Calculated properties

When ZnO (P63mc) is measured, the thermal conductivity is 54 W/(m K) (single crystal, along c, 300 K). When ZnO (wurtzite, P63mc) is measured, the thermal conductivity is 60 W/(m K) (in the basal plane).
Q: What does DFT-r2SCAN give for ZnO [P3m1] (at 300 K)?
A: The lattice thermal conductivity (a) is 37 W/(m K), the lattice thermal conductivity (b) is 37 W/(m K) and the lattice thermal conductivity (c) is 33 W/(m K).

Q: What does DFT-r2SCAN give for orthorhombic CaZrO3 [Cmcm, No. 63] (absolute temperature 600 K)?
A: The lattice thermal conductivity is 3.6 W/(m K), the isotopically pure lattice thermal conductivity is 3.6 W/(m K), the lattice thermal conductivity in 100 nm grains is 3.2 W/(m K), the lattice thermal diffusivity is 1.2 mm²/s, the isochoric heat capacity is 3.08 MJ/(m³ K) and the heat capacity weighted anharmonic linewidth percent of frequency is 6.1.